Task: estimate the rev-vdW-DF2 result for CH3CHCHC on a NiSi(010) surface terminated by both Ni and Si atoms (indexed with b < a < c).
Answer: Bader charge on the adsorbate (net) -1.92 e, ΔΦ upon adsorption (1 adsorbate per 1.16 nm²) -0.39 eV and highest-frequency harmonic mode of the adsorbate 3006 1/cm

Q: What does RPBE-D3//r²SCAN+rVV10 give for H2O2 over hydroxylated h-La2O3(0001) (hexagonal, 10.0 OH per nm²) (molecularly adsorbed at 0.83 per nm²) (remark: not checked against measurements; one of several forms of this termination; the surface is metastable, as it has a lower form)?
A: The binding energy to the surface (negative if bound) is -0.91 eV.

Task: estimate the harmonic transition-state theory on RPBE//rev-vdW-DF2 result for PH3(ads) → PH2(ads) + H(ads) on Si-terminated CoSi2(111).
Answer: decadic logarithm of the forward rate coefficient in s⁻¹ at 200 °C 4.2, decadic logarithm of the forward rate coefficient in s⁻¹ at 300 °C 5.7, decadic logarithm of the forward rate coefficient in s⁻¹ at 400 °C 6.9, log10 of the reverse rate constant in s⁻¹ at 300 °C, per site at unit coverages 4.1 and log10 of the reactive sticking coefficient at 300 °C -5.1

Task: estimate the rev-vdW-DF2//r²SCAN+rVV10 result for MoCl5 on low-cristobalite SiO2(101) with OSiMe3 and OH densities of 2.4 and 2.4 per nm², respectively (molecularly adsorbed at 0.61 per nm²) (remark: not checked against measurements; distant slab atoms move, so it may depend on the cell's size; one of several forms of this termination).
Answer: binding energy to the surface (negative if bound) -0.57 eV

Q: What does r²SCAN+rVV10 give for single Bi atom on freestanding 1T-HfSe2 monolayer with one Se vacancy in the top Se layer (where the adatom comes to rest after approaching the upper face) (remark: this method missed its lab check)?
A: The height above the mid-plane of the sheet is 2.13 Å.

Q: What does r²SCAN with HSE06 band edges give for substitutional Au on the Ge site (Au_Ge) in zinc-blende GeSi (remark: a further charge may be stable)?
A: The maximum stable charge state is 0.00 e.

Task: estimate the r²SCAN+rVV10 result for polar orthorhombic (Pca21) Hf0.5Zr0.5O2 with Ge on 6.25% of the cation sites ((001) film, -3% biaxial strain, Hf15Zr15Ge2O64 SQS cell, single domain, axis 1 = long axis, axis 3 ∥ P (fluorite reference)) (remark: not checked against measurements).
Answer: second-order elastic constant C44 98 GPa, second-order elastic constant C55 103 GPa and second-order elastic constant C66 147 GPa

Task: estimate the r²SCAN+rVV10 result for Ti(OMe)4 adsorbed on bare RuAl(110) (molecularly adsorbed at 1.00 per nm²) (remark: this method missed its lab check; counts from the monomer, though the vapour can be largely dimers).
Answer: binding energy to the surface (negative if bound) -2.76 eV

Task: estimate the HSE06-D3(BJ)//r²SCAN+rVV10 result for the reaction O-TiCl3* + H2O → O-TiCl2(OH)* + HCl (co-reactant's ligand exchange; following O-H* + TiCl4 → O-TiCl3* + HCl; the grafted Ti is bonded to one O and one OH of the surface) on hydroxylated anatase TiO2(001) surface with a terminal OH density of 4.7 nm⁻² (periodic surface cell, 1.28 nm²) (remark: not checked against measurements; other bonds change too).
Answer: energy of reaction between isolated reactants and isolated products -0.07 eV

Task: estimate the PBE0-D3(BJ) result for gaseous Ir(C5Me5)(CO)2.
Answer: molecular dipole moment 5.09 D, energy of the highest-lying occupied molecular orbital -5.42 eV, calculated E_LUMO − E_HOMO 4.89 eV, zero-point vibrational energy 631.0 kJ mol⁻¹, molar entropy under standard conditions of pressure, 298 K 560 J/(mol K) and harmonic wavenumber of the strongest infrared band 2116 1/cm

Q: What does transition-state theory on HSE06-D3(BJ)//r²SCAN+rVV10 give for isopropoxodimethylaluminium adsorbed on a full inhibitor layer of aniline (bound by aniline + OH* → C6H6N* + H2O; 4.5 per nm²) on a-Al2O3 with an OH site density of 7.2 sites/nm² (1.11 nm² slab cell, gas phase at 10 Pa) (remark: not checked against measurements; one patch of a glass that a learned potential made; the slab has a lower form; with estimated vibrations)?
A: The log10(equilibrium coverage) of the molecularly adsorbed species at 250 °C, as a fraction of sites and with reactions neglected is -9.0.

Q: What does RPBE give for substitutional Zr on the Al site (Zr_Al) in Al3Sc (#221) (remark: not checked against measurements)?
A: The formation energy relative to the most stable Zr site in the extreme Al-rich limit, where a native defect has zero formation energy is 3.33 eV, the formation energy relative to the most stable Zr site in the extreme Sc-rich limit, where a native defect has zero formation energy is 0.36 eV and the relative formation energy of Zr (most stable site = 0) at chemical potentials midway between the two limits is 1.85 eV.

Task: estimate the rev-vdW-DF2//r²SCAN+rVV10 result for the reaction HfCp(OMe)3 → C8H13HfO3* + H* (by C-H scission; HfCp(OMe)3 = (cyclopentadienyl)trimethoxohafnium) at a full inhibitor layer of butanethiol (bound by BuSH → C4H9S* + ½ H2; 5.7 per nm²) on bare Ru(0001) slab (simulation cell cross-section 1.57 nm²) (remark: not checked against measurements; from a constrained structure, not a true saddle; the inhibitors move aside, over an unknown barrier).
Answer: TS energy relative to separated reactants 3.89 eV, activation barrier from the adsorbed state 4.34 eV and change in transition-state energy on inhibition, inhibited minus uninhibited, most favourable site on each surface 5.72 eV

Q: What does hybrid DFT (HSE06) give for substitutional Cu on the Mg site (Cu_Mg) in MgO (net charge -1 e)?
A: The distance between Cu and its 6 nearest O neighbours is 2.21 Å and the stretching force constant between copper and each of its 6 nearest oxygen atoms is 1.3 eV/Å².

Task: estimate the harmonic transition-state theory on optB88-vdW//rev-vdW-DF2 result for MoOCl4(ads) → MoCl4(ads) + O(ads) on the Mo(110) surface (remark: the same calculation in rev-vdW-DF2 missed its lab check on barriers; the saddle has no imaginary mode on a rigid slab; it probably has a faster way to split; further bonds break past the saddle).
Answer: decadic logarithm of the forward rate coefficient in s⁻¹ at 200 °C 11.1, decadic logarithm of the forward rate coefficient in s⁻¹ at 300 °C 11.4, decadic logarithm of the forward rate coefficient in s⁻¹ at 400 °C 11.5, log10 of the reverse rate constant in s⁻¹ at 300 °C, per site at unit coverages 0.9 and log10 of the reactive sticking coefficient at 300 °C 0.0

Q: What does HSE06 on r²SCAN geometries give for S replacing N at the I2 fault, (0001) plane, in GaN (#186) (net charge +1 e) (remark: not checked against measurements)?
A: The dopant segregation energy at the site closest to the fault plane, taken from the side of the polar fault with the lower dopant energy, negative values meaning segregation is favored is -0.004 eV and the minimum segregation energy over sites near the planar fault, for the side of the polar fault on which the defect has the lower energy, negative if bound to the fault is -0.027 eV.

Q: What does DFT (r2SCAN) give for a Zn atom (with a share of the trapped electrons; neighbours O at 1.98, 1.99 and 2.02 Å; nearest metal In at 2.66 Å; 4.3 Å from the defect) at interstitial H (charge -1; as a hydroxyl; nearest metals Ga at 2.5 Å, In at 2.6 Å, In at 2.9 Å, Ga at 2.9 Å and In at 3.0 Å) in amorphous InGaZnO4 with a low mass density of 5.24 g cm⁻³ (remark: not checked against measurements; a learned potential made the glass; metals trap two of the electrons, and in HSE06 such forms are almost never as stable as charge +1; includes a lasting rearrangement of the glass; without the cell's charged background, about 0.2 eV higher per unit of positive charge; with the core hole its sign may differ)?
A: The Zn 1s binding energy shift without final-state effects, relative to the Zn average in the defect-free film is 0.72 eV and the change in the atom's initial-state Zn 1s binding energy on introducing the defect is 0.50 eV.

Task: estimate the transition-state theory on ωB97M-V//r²SCAN+rVV10 result for the reaction [CH3O3S]* + Hf(NMe2)4 → NMe2* + [CH3O3S]Hf(NMe2)3* (Hf(NMe2)4 = tetrakis(dimethylamido)hafnium) at a full inhibitor layer of methanesulfonic acid (bound by MeSO3H + OH* → CH3SO3* + H2O; 4.2 per nm²) on a-HfO2 with an OH site density of 6.7 sites/nm² (1.19 nm² slab cell, gas phase at 10 Pa) (remark: not checked against measurements; from a constrained structure, not a true saddle; in the adsorbed product the ligand only bridges to the surface; one patch of a glass that a learned potential made; the constraint may raise the top; the product can fall back, so it assumes a further step that takes 1 s; with estimated vibrations).
Answer: log10 of the net rate per site in s⁻¹ at 150 °C, ignoring competing reactions -28.3, log10 of the net rate per site in s⁻¹ at 250 °C, ignoring competing reactions -26.9 and log10 of the net rate per site in s⁻¹ at 350 °C, ignoring competing reactions -25.9

Task: estimate the ωB97M-V/SMD//B3LYP-D4 result for the aqueous cleavage of the Si-Si bond of Si(NH2)3-SiH3 (a cluster model of silicon-rich nitride) by HF (associative alternative to the lowest reaction path identified, at 1 M etchant with 3 more explicit waters) (remark: this method missed its lab check).
Answer: effective activation Gibbs energy at 25 °C (maximum rise above the lowest preceding minimum, reactants included) 75.0 kJ mol⁻¹

Q: What does rev-vdW-DF2 give for dissociation of adsorbed Al(CH3) into Al* and CH3* on Al/Rh-terminated RhAl(110)?
A: The aluminum-carbon distance in the activated complex (bond being broken) is 2.71 Å, the magnitude of the TS imaginary frequency with the slab atoms held fixed is 159 1/cm, the Bader charge on the adsorbate in the transition state (net) is 0.40 e and the change in forward activation energy on including zero-point energy is -0.05 eV.

Q: What does DFT (r2SCAN) give for substitutional Ge on the Sn site (Ge_Sn) in inverse spinel O4SnZn2 (#91) (remark: this charge state isn't settled)?
A: The closest germanium–oxygen distance, charge state +1 is 1.87 Å and the distance of the Ge atom from the lattice site, charge +1 is 0.03 Å.

Q: What does RPA@PBEsol//r²SCAN+rVV10 give for AlCl3 on the clean diamond(100)-(2×1) surface with symmetric dimers (molecularly adsorbed at 0.99 per nm²) (remark: not checked against measurements; partly dissociated, with a bond stretched by over 18%; counts from the monomer, though the vapour can be largely dimers)?
A: The binding energy to the surface (negative if bound) is -1.89 eV.

Q: What does r²SCAN+rVV10//rev-vdW-DF2 give for the surface reaction CH2NH2(a) → CH2NH(a) + H(a) on the N termination of ε-TaN(10-11) (remark: not checked against measurements)?
A: The reaction energy at infinite separation of the adsorbed species is -1.38 eV.

Task: estimate the DFT (PBEsol) result for atomic chlorine adsorbed on the (100) surface of Cu (#225) (unreconstructed vicinal (9 -1 1) surface, steps along [011], terrace width 11.4 Å, one Cl per 7.6 Å of step length, Cl at a mid-terrace site coordinated to 2 terrace Cu).
Answer: height relative to the unrelaxed terrace 1.88 Å and minimum Cl-Cu distance 2.25 Å